Calculated properties

[optPBE-vdW] Ti3MoCN3 (R3m) (remark: doubtful: it includes the strain energy of another functional's geometry): E_form = -1.33 eV per atom
[rVV10] Ti2Mo2Se5Te3 (P3m1), +3% biaxial strain in the (0001) plane: lowest q = 0 optical phonon frequency ν_opt (minus sign if imaginary) = 11.79 1/cm
[r2SCAN] Ti2Pt2GeC (R3m) (remark: doubtful): static dielectric constant κ = 23.4
[HSE06] Li3VSe4 (P-43m): calculated energy gap = 2.55 eV
[PBEsol] Heusler Co2MnSb (Fm-3m): E_form = -0.06 eV per atom
[r2SCAN] TlCoF6 (R-3) (remark: doubtful: the run may have ended in a false, metastable or unconverged electronic or spin state): lowest q = 0 optical phonon frequency ν_opt (minus sign if imaginary) = -838.5 1/cm
[r2SCAN] ordered Sc0.875Ga0.125N (P4/mmm): average electron effective mass = 0.25 m_0
[LDA+U] C2SeSnV4 (P-6m2): volume per atom = 12.5 Å³/atom